DFT results

* A15 Nb3Au: r²SCAN density of states within about 0.2 eV of the Fermi energy 1.424 states/eV per atom
* WSiC2 [P3m1], +2.25% biaxial strain in the (0001) plane: PBEsol+SOC density of states within about 0.2 eV of the Fermi energy 0.256 states/eV per atom, average electron speed at the Fermi level 4.503 10⁵ m/s
* TaSbSe5 [No. 107]: GGA-PBE density of states within about 0.2 eV of the Fermi energy 0.438 states/eV per atom
* LuIn2Ga [No. 123], +1.6% uniaxial strain along [100], other dimensions held: WC density of states within about 0.2 eV of the Fermi energy 0.395 states/eV per atom, average electron speed at the Fermi level 7.529 10⁵ m/s
* Pd6Ge2Si [No. 174]: GGA-PBEsol density of states within about 0.2 eV of the Fermi energy 0.206 states/eV per atom
* PdAuBi8 [No. 21], -2% biaxial strain in the (100) plane: r²SCAN density of states within about 0.2 eV of the Fermi energy 0.565 states/eV per atom, E_strain 6.487 meV/atom, mean biaxial stress (tension positive) -1.690 GPa
* MgHfZr2 [No. 25], at 2 GPa: GGA-PBEsol density of states within about 0.2 eV of the Fermi energy 1.105 states/eV per atom
* InBP2 [C2/m]: GGA-PBEsol density of states within about 0.2 eV of the Fermi energy 0.245 states/eV per atom
* NbReS2Se2 [No. 160]: GGA-PBE (remark: doubtful: the average over energy may be far from the value at the Fermi level itself, and can even change the other way) density of states within about 0.2 eV of the Fermi energy 0.677 states/eV per atom
* LiMg2 [No. 194], +2% uniaxial strain along [0001], other dimensions held: GGA-PBE (remark: doubtful) density of states within about 0.2 eV of the Fermi energy 0.387 states/eV per atom
* molybdenum mononitride [No. 194]: PBE+SOC density of states within about 0.2 eV of the Fermi energy 0.365 states/eV per atom
* InGa3As2Sb2 [No. 160]: LDA (remark: doubtful) density of states within about 0.2 eV of the Fermi energy 0.028 states/eV per atom
* AuGaSTe [No. 160]: PBE+D3(BJ) density of states within about 0.2 eV of the Fermi energy 0.119 states/eV per atom
* PbBi [No. 12], +0.8% biaxial strain in the (001) plane: GGA-PBE density of states within about 0.2 eV of the Fermi energy 0.543 states/eV per atom, E_strain 0.220 meV/atom, mean biaxial stress (tension positive) 0.203 GPa
* indium oxide [No. 115]: LDA (remark: doubtful) density of states within about 0.2 eV of the Fermi energy 0.133 states/eV per atom
* TiVO4 [No. 119], -1% biaxial strain in the (110) plane: LDA density of states within about 0.2 eV of the Fermi energy 0.538 states/eV per atom, spin polarization near EF 88.01 %, max. atomic spin moment ms 0.840 Bohr magnetons